When 1T-HfTe2 in P-3m1 (-0.8% uniaxial strain along [11-20]) is calculated with r2SCAN+D3(BJ), the mean transverse strain ε_trans is 0.156 %.